First-principles data

Formula; Symmetry; System; Theory; Remark; Result
Ru3Co5Si8; Cm; -; DFT-PBE; -; "density of states within about 0.4 eV of the Fermi level 0.517 states/eV per atom; spin polarisation near the Fermi level -7.01 %; largest spin moment on one atom 0.246 μB"
Cu9InSn2; P2; on the lattice of Au9InSn2; DFT-PBEsol; -; density of states within about 0.4 eV of the Fermi level 0.367 states/eV per atom
ZnMnTe2; Pmmm; +0.75% biaxial strain in the (010) plane; DFT (LDA); -; "density of states within about 0.4 eV of the Fermi level 0.423 states/eV per atom; largest spin moment on one atom 3.713 μB; energy relative to the unstrained cell 0.827 meV/atom; mean in-plane stress, positive in tension 0.845 GPa"
NbRh6Ge6; P6/mmm; -; DFT (r2SCAN); -; density of states within about 0.4 eV of the Fermi level 0.418 states/eV per atom
Ta4Nb4As3P5; Pm; +1.6% uniaxial strain along [100], other dimensions held; WC; -; density of states within about 0.4 eV of the Fermi level 0.247 states/eV per atom
ThCr2Si2-type BaCo2As2; -; spins alternating (001) planes; LAK; -; "density of states within about 0.4 eV of the Fermi level 0.686 states/eV per atom; largest spin moment on one atom 0.740 μB"
HfTi2TaN4; P3m1; +5.4% shear strain between [0001] and [1-100]; DFT-PBEsol; -; density of states within about 0.4 eV of the Fermi level 0.368 states/eV per atom
MoSeTe; P21/m; +0.8% biaxial strain in the (001) plane; PBE+D3(BJ); -; "density of states within about 0.4 eV of the Fermi level 0.366 states/eV per atom; energy relative to the unstrained cell 1.333 meV/atom; mean in-plane stress, positive in tension 1.179 GPa"
Co3Ni5Si3Ge; Pm; +3.38% shear strain between [001] and [100]; DFT-PBEsol; -; "density of states within about 0.4 eV of the Fermi level 0.630 states/eV per atom; energy relative to the unstrained cell 2.444 meV/atom; shear stress 2.191 GPa"
IrCo2; Immm; -; rSCAN; -; "density of states within about 0.4 eV of the Fermi level 1.184 states/eV per atom; largest spin moment on one atom 1.924 μB"
CrAl5; R-3c; -; DFT-PBE; -; density of states within about 0.4 eV of the Fermi level 0.365 states/eV per atom
Sc5YN6; C2/m; -; DFT-PBEsol; -; density of states within about 0.4 eV of the Fermi level 0.045 states/eV per atom
TaWS2Se2; P3m1; +2.4% uniaxial strain along [1-100]; DFT (LDA); doubtful: the average over energy may be far from the value at the Fermi level itself, and can even change the other way; density of states within about 0.4 eV of the Fermi level 0.354 states/eV per atom
Sc3NiSi3; C2/m; -4.5% biaxial strain in the (001) plane; WC; -; density of states within about 0.4 eV of the Fermi level 0.600 states/eV per atom
Ti8C5; R-3m; +1% biaxial strain in the (11-20) plane, other dimensions held; r²SCAN+D3(BJ)-ATM; -; "density of states within about 0.4 eV of the Fermi level 0.477 states/eV per atom; energy relative to the unstrained cell 3.388 meV/atom; mean in-plane stress, positive in tension 4.277 GPa"
NiAuAg6In4; Cm; +1% biaxial strain in the (010) plane; rev-vdW-DF2; -; density of states within about 0.4 eV of the Fermi level 0.360 states/eV per atom